DFT results

MACE-MPA-0 (machine-learned potential) gives Ga$_2$Al$_2$As$_3$Sb (#42) an enthalpy of formation of -0.3 eV atom⁻¹.
DFT (LDA) gives SnSiSSe$_3$ (#156) (remark: doubtful: it includes the strain energy of another functional's geometry) an enthalpy of formation of -0.4 eV atom⁻¹.
rVV10 predicts that ZrW2SSe5 (P3m1) has an enthalpy of formation of -0.6 eV atom⁻¹.
DFT-r2SCAN gives Ta3Ru (P4/mmm) an enthalpy of formation of -0.3 eV atom⁻¹.
DFT (LDA) gives V$_4$CuZn (#123) (remark: doubtful: it includes the strain energy of another functional's geometry) an enthalpy of formation of 0.0 eV atom⁻¹.
DFT-PBEsol predicts that BAl$_2$P$_2$As (#156) has an enthalpy of formation of -0.2 eV atom⁻¹.
mBEEF gives K$_2$SF$_4$Cl$_2$ (#87) an enthalpy of formation of -1.9 eV atom⁻¹.
DFT-r2SCAN predicts that MgAg$_2$GeS$_4$ (#121) has an enthalpy of formation of -0.7 eV atom⁻¹.
r²SCAN+rVV10 predicts that MgHg$_6$Se$_6$Te (#160) (remark: doubtful: it includes the strain energy of another functional's geometry) has an enthalpy of formation of -0.3 eV atom⁻¹.
DFT-PBEsol predicts that InPO$_4$ (indium phosphate) (#141) has an enthalpy of formation of -2.1 eV atom⁻¹.
DFT-PBEsol predicts that Zr3Ga (P63/mmc) has an enthalpy of formation of -0.3 eV atom⁻¹.
DFT-r2SCAN gives RhAsS (#198) an enthalpy of formation of -0.8 eV atom⁻¹.
r²SCAN+rVV10 predicts that Sc$_2$P (#129) has an enthalpy of formation of -1.2 eV atom⁻¹.
DFT-r2SCAN predicts that SrZn$_3$S$_4$ (#123) has an enthalpy of formation of -1.0 eV atom⁻¹.
DFT-PBEsol gives Hf$_2$NbZn (#123) an enthalpy of formation of -0.1 eV atom⁻¹.
DFT-HSE06 gives ScCu$_5$S (#123) an enthalpy of formation of 0.0 eV atom⁻¹.
MACE-MPA-0 (machine-learned potential) predicts that Mg$_2$CdZnS$_4$ (#115) has an enthalpy of formation of -1.1 eV atom⁻¹.
DFT (LDA) gives Ga4P2AsSb (P3m1) (remark: doubtful: it includes the strain energy of another functional's geometry) an enthalpy of formation of -0.2 eV atom⁻¹.
PET-OMat-S (machine-learned potential) predicts that LaAgNiZn (#160) has an enthalpy of formation of -0.3 eV atom⁻¹.
MACE-MPA-0 (machine-learned potential) gives AlPOTe$_3$ (#1) an enthalpy of formation of -0.6 eV atom⁻¹.
MACE-MPA-0 (machine-learned potential) predicts that VKI₃ (P6₃/mmc, No. 194) (remark: not the ground state) has an enthalpy of formation of -1.0 eV atom⁻¹.
DFT-r2SCAN predicts that Sr$_2$LaFeO$_6$ (#225) (remark: not the ground state) has an enthalpy of formation of -2.6 eV atom⁻¹.
DFT-r2SCAN predicts that InSi$_2$ (#166) has an enthalpy of formation of 0.3 eV atom⁻¹.
r²SCAN+rVV10 gives CaMnBrCl$_5$ (#1) an enthalpy of formation of -1.7 eV atom⁻¹.